Na3SbS2Se2 [No. 42]
functional: r²SCAN
V/N: 25.1 Å3/atom